Calculated properties

1. ordered Mg0.25Zn0.75S0.5Te0.5 (R3m, No. 160): PET-OMat-S (machine-learned potential) C44 13.47 GPa, ν (Hill average) 0.319, longitudinal sound velocity vl (polycrystalline) 4.088 km/s, polycrystalline transverse sound velocity 2.109 km/s, Debye temperature ΘD from the average sound velocity 238.1 K
2. MnV4W (F-43m): DFT-PBEsol C44 76.86 GPa, highest spin moment of any atom 2.480 μB, ν (Hill average) 0.329, longitudinal sound velocity vl (polycrystalline) 5.769 km/s, polycrystalline transverse sound velocity 2.913 km/s, Debye temperature ΘD from the average sound velocity 409.8 K
3. Br2CaHg (R-3m, No. 166): PET-MAD-S 1.6 (machine-learned potential) C44 1.01 GPa, ν (Hill average) 0.261, longitudinal sound velocity vl (polycrystalline) 1.619 km/s, polycrystalline transverse sound velocity 0.921 km/s, Debye temperature ΘD from the average sound velocity 90.71 K
4. lithium indium disulfide (LiInS2) (R-3m, No. 166): MACE-MPA-0+D3(BJ) (machine-learned potential) C44 37.36 GPa, ν (Hill average) 0.237, longitudinal sound velocity vl (polycrystalline) 5.352 km/s, polycrystalline transverse sound velocity 3.143 km/s, Debye temperature ΘD from the average sound velocity 395.1 K
5. S8SnSr6 (Fm-3m, No. 225): DFT-PBEsol C44 22.49 GPa, ν (Hill average) 0.248, longitudinal sound velocity vl (polycrystalline) 4.889 km/s, polycrystalline transverse sound velocity 2.829 km/s, Debye temperature ΘD from the average sound velocity 309.3 K
6. PtRh4 (I4/m, No. 87): MACE-MPA-0 (machine-learned potential) C44 166.6 GPa, ν (Hill average) 0.294, longitudinal sound velocity vl (polycrystalline) 5.705 km/s, polycrystalline transverse sound velocity 3.079 km/s, Debye temperature ΘD from the average sound velocity 420.7 K
7. Mg4IrAgSn2 (P-6m2): PET-OMAD-S (machine-learned potential) C44 25.34 GPa, ν (Hill average) 0.337, longitudinal sound velocity vl (polycrystalline) 4.100 km/s, polycrystalline transverse sound velocity 2.031 km/s, Debye temperature ΘD from the average sound velocity 250.4 K
8. Ga5RuY (P4/mmm, No. 123): MACE-MPA-0 (machine-learned potential) C44 55.65 GPa, ν (Hill average) 0.250, longitudinal sound velocity vl (polycrystalline) 4.672 km/s, polycrystalline transverse sound velocity 2.698 km/s, Debye temperature ΘD from the average sound velocity 334.8 K
9. ordered Mg0.5Hg0.5S (I41/amd, No. 141): MACE-MPA-0 (machine-learned potential) C44 25.39 GPa, ν (Hill average) 0.316, longitudinal sound velocity vl (polycrystalline) 4.044 km/s, polycrystalline transverse sound velocity 2.099 km/s, Debye temperature ΘD from the average sound velocity 255.3 K
10. half-Heusler IrSbTi (F-43m, No. 216): DFT-PBEsol C44 73.21 GPa, ν (Hill average) 0.327, longitudinal sound velocity vl (polycrystalline) 5.000 km/s, polycrystalline transverse sound velocity 2.537 km/s, Debye temperature ΘD from the average sound velocity 317.4 K
11. ordered Cd0.8Hg0.2Se0.4Te0.6 (R3m, No. 160): DFT-PBEsol C44 12.25 GPa, ν (Hill average) 0.356, longitudinal sound velocity vl (polycrystalline) 3.194 km/s, polycrystalline transverse sound velocity 1.508 km/s, Debye temperature ΘD from the average sound velocity 159.5 K
12. ZrCoAs (F-43m): DFT-PBEsol C44 82.91 GPa, ν (Hill average) 0.275, longitudinal sound velocity vl (polycrystalline) 6.068 km/s, polycrystalline transverse sound velocity 3.381 km/s, Debye temperature ΘD from the average sound velocity 444.7 K
13. Rb3YCl6 (R-3): PET-MAD-S 1.6 (machine-learned potential) C44 4.67 GPa, ν (Hill average) 0.351, longitudinal sound velocity vl (polycrystalline) 2.771 km/s, polycrystalline transverse sound velocity 1.328 km/s, Debye temperature ΘD from the average sound velocity 135.1 K
14. CuNi2Zr (P4/mmm, No. 123): MACE-MPA-0 (machine-learned potential) C44 55.81 GPa, ν (Hill average) 0.353, longitudinal sound velocity vl (polycrystalline) 5.168 km/s, polycrystalline transverse sound velocity 2.466 km/s, Debye temperature ΘD from the average sound velocity 342.1 K
15. CuMoZr2 (P4/mmm, No. 123): MACE-MPA-0 (machine-learned potential) C44 36.92 GPa, ν (Hill average) 0.333, longitudinal sound velocity vl (polycrystalline) 4.760 km/s, polycrystalline transverse sound velocity 2.381 km/s, Debye temperature ΘD from the average sound velocity 302.4 K
16. ordered Cd0.625Zn0.375Se0.5Te0.5 (R3m, No. 160): Stillinger-Weber (force field) C44 21.28 GPa, ν (Hill average) 0.303, longitudinal sound velocity vl (polycrystalline) 3.762 km/s, polycrystalline transverse sound velocity 2.000 km/s, Debye temperature ΘD from the average sound velocity 217.8 K
17. MoRuTi2 (Fm-3m, No. 225): vdW-DF-C09 C44 59.74 GPa, ν (Hill average) 0.346, longitudinal sound velocity vl (polycrystalline) 6.215 km/s, polycrystalline transverse sound velocity 3.013 km/s, Debye temperature ΘD from the average sound velocity 411.1 K
18. Pb3SeSnTe3 (P4/mmm, No. 123): optB88-vdW C44 14.96 GPa, ν (Hill average) 0.239, longitudinal sound velocity vl (polycrystalline) 3.192 km/s, polycrystalline transverse sound velocity 1.868 km/s, Debye temperature ΘD from the average sound velocity 189.1 K
19. AgHfPd2 (I4/mmm, No. 139): PET-OMat-S (machine-learned potential) C44 89.13 GPa, ν (Hill average) 0.319, longitudinal sound velocity vl (polycrystalline) 4.436 km/s, polycrystalline transverse sound velocity 2.288 km/s, Debye temperature ΘD from the average sound velocity 298.0 K
20. CuMg2Sc3 (P4/mmm, No. 123): MACE-MPA-0 (machine-learned potential) C44 49.83 GPa, ν (Hill average) 0.294, longitudinal sound velocity vl (polycrystalline) 5.243 km/s, polycrystalline transverse sound velocity 2.831 km/s, Debye temperature ΘD from the average sound velocity 338.4 K
21. Cu3MgNi2 (P6/mmm, No. 191): DFT-HSE06 C44 52.13 GPa, ν (Hill average) 0.292, longitudinal sound velocity vl (polycrystalline) 5.300 km/s, polycrystalline transverse sound velocity 2.871 km/s, Debye temperature ΘD from the average sound velocity 402.0 K
22. Al2C2Sr (P-3m1, No. 164): PET-OMat-S (machine-learned potential) C44 91.37 GPa, ν (Hill average) 0.158, longitudinal sound velocity vl (polycrystalline) 7.788 km/s, polycrystalline transverse sound velocity 4.965 km/s, Debye temperature ΘD from the average sound velocity 668.4 K
23. KRb2Cu3P2 (R-3m): PET-OMAD-S (machine-learned potential) C44 10.58 GPa, ν (Hill average) 0.366, longitudinal sound velocity vl (polycrystalline) 2.972 km/s, polycrystalline transverse sound velocity 1.367 km/s, Debye temperature ΘD from the average sound velocity 158.1 K
24. ordered Rb0.5Cs0.5CdAs (P-3m1, No. 164): SevenNet-l3i5 (machine-learned potential) C44 6.91 GPa, ν (Hill average) 0.254, longitudinal sound velocity vl (polycrystalline) 2.773 km/s, polycrystalline transverse sound velocity 1.592 km/s, Debye temperature ΘD from the average sound velocity 159.8 K
25. Mg2Zn3STe4 (R3m): PET-MAD-S 1.6 (machine-learned potential) C44 14.70 GPa, ν (Hill average) 0.314, longitudinal sound velocity vl (polycrystalline) 3.872 km/s, polycrystalline transverse sound velocity 2.015 km/s, Debye temperature ΘD from the average sound velocity 219.7 K
26. CuGaPdTi (F-43m, No. 216): HSE12s C44 93.96 GPa, ν (Hill average) 0.382
27. InBiS2 (R-3m): DFT-PBEsol C44 37.62 GPa, ω_max(Γ) of the simulation cell 205.2 cm⁻¹, ν (Hill average) 0.270, longitudinal sound velocity vl (polycrystalline) 3.328 km/s, polycrystalline transverse sound velocity 1.869 km/s, Debye temperature ΘD from the average sound velocity 212.2 K
28. HfNi3 (Pm-3m, No. 221): DFT-HSE06 C44 95.19 GPa, ν (Hill average) 0.297, longitudinal sound velocity vl (polycrystalline) 5.184 km/s, polycrystalline transverse sound velocity 2.787 km/s, Debye temperature ΘD from the average sound velocity 397.8 K
29. ordered Ge3.5Si1.5C2 (R3m, No. 160): PET-MAD-S 1.6 (machine-learned potential) C44 58.29 GPa, ν (Hill average) 0.240, longitudinal sound velocity vl (polycrystalline) 6.331 km/s, polycrystalline transverse sound velocity 3.701 km/s, Debye temperature ΘD from the average sound velocity 488.1 K
30. Cu2LaO2Te2Y (P4mm, No. 99): MACE-MPA-0 (machine-learned potential) C44 17.57 GPa, ν (Hill average) 0.338
31. MgHfIrAl (F-43m): DFT-PBEsol C44 113.0 GPa, median energy of optical transitions 3.313 eV, ν (Hill average) 0.310, longitudinal sound velocity vl (polycrystalline) 4.779 km/s, polycrystalline transverse sound velocity 2.510 km/s, Debye temperature ΘD from the average sound velocity 331.0 K
32. F5GaK2 (P4/mmm, No. 123): PET-MAD-S 1.6 (machine-learned potential) C44 9.93 GPa, ν (Hill average) 0.294, longitudinal sound velocity vl (polycrystalline) 3.944 km/s, polycrystalline transverse sound velocity 2.129 km/s, Debye temperature ΘD from the average sound velocity 276.4 K